Simulation summary

[MACE-MPA-0 (machine-learned potential)] intermetallic AgSn2 in No. 225: E_f = 0.02 eV/atom
[PBEsol] Sr2ZrTiO6 (strontium zirconium titanium oxide) in No. 123 (remark: doubtful: it includes the strain energy of another functional's geometry): E_f = -3.26 eV/atom
[r2SCAN] ordered Ga0.25Al0.75N in No. 156 (remark: doubtful: it includes the strain energy of another functional's geometry): E_f = -1.35 eV/atom
[rev-vdW-DF2] Sn2ZnO3 in P4mm: E_f = -1.33 eV/atom
[SevenNet-l3i5 (machine-learned potential)] ordered Mg2Si0.5Ge0.5 in No. 123: E_f = -0.19 eV/atom
[LDA] GeBiSb3Se7 in No. 156: E_f = -0.27 eV/atom
[r2SCAN] TlSe-type TlInS2 in I4/mcm: E_f = -0.70 eV/atom
[LDA] WS3 (tungsten trisulfide) in No. 63: E_f = -0.20 eV/atom
[BLYP] Sc2BiAlO6 (scandium bismuth aluminum oxide) in No. 146 (remark: doubtful: it includes the strain energy of another functional's geometry): E_f = -2.81 eV/atom
[PBEsol] CaVAsBr in No. 25: E_f = -0.60 eV/atom
[PBEsol] Sr2AlNbO6 (strontium aluminum niobate) in No. 123: E_f = -3.05 eV/atom
[PBEsol] IrWO5 (iridium tungsten oxide) in No. 38: E_f = -1.45 eV/atom
[PBEsol] CuAu-ordered Ga2AsSb in P-4m2: E_f = -0.19 eV/atom
[PET-MAD-S 1.6 (machine-learned potential)] In2ScAlN4 (indium scandium aluminum nitride) in No. 8: E_f = -0.88 eV/atom
[r2SCAN+rVV10] PbSi6C in No. 1 (remark: doubtful: it includes the strain energy of another functional's geometry): E_f = 0.30 eV/atom
[SevenNet-0 (machine-learned potential)] intermetallic AuMgPt4 in No. 174: E_f = -0.32 eV/atom
[RPBE] intermetallic WAg in No. 65: E_f = 0.68 eV/atom
[vdW-DF] ScNbO4 (scandium niobate) in No. 14 (remark: doubtful: it includes the strain energy of another functional's geometry): E_f = -3.16 eV/atom
[LDA] TiVO4 (titanium vanadium oxide) in No. 119, starting structure Pmn2_1: E_f = -3.06 eV/atom
[PBEsol] Ru4GeV in No. 174 (remark: doubtful: it includes the strain energy of another functional's geometry): E_f = 0.07 eV/atom
[r2SCAN+rVV10] TiMoCN in R3m (remark: doubtful: it includes the strain energy of another functional's geometry): E_f = -0.92 eV/atom
[PBE] Cd2SnMgS4 (cadmium tin magnesium sulfide) in No. 25: E_f = -0.68 eV/atom
[PET-OMAD-S (machine-learned potential)] Zr3VC2N2 in No. 160: E_f = -1.27 eV/atom
[rSCAN] NaLi2F3 (sodium lithium fluoride) in No. 139 (remark: doubtful: it includes the strain energy of another functional's geometry): E_f = -3.02 eV/atom
[AM05] In4NAs2Sb in No. 25 (remark: doubtful: it includes the strain energy of another functional's geometry): E_f = 0.01 eV/atom
[PBEsol] TiNiSi (titanium nickel silicide) in No. 216: E_f = -0.82 eV/atom
[PET-OMat-S (machine-learned potential)] RbAu4Al6 in P-6m2: E_f = -0.36 eV/atom
[PBEsol] Co2NiPt2CuAl6 in No. 25: E_f = -0.67 eV/atom
[LDA] HgPb3STe3 in No. 25: E_f = -0.31 eV/atom
[rev-vdW-DF2] Pb4C3Ge in No. 156: E_f = 1.27 eV/atom
[PBE] intermetallic Ni3Cu3Sn2 in No. 6: E_f = -0.10 eV/atom
[vdW-DF-cx] Ge2Mo3C3Sn2 in P3m1: E_f = 0.49 eV/atom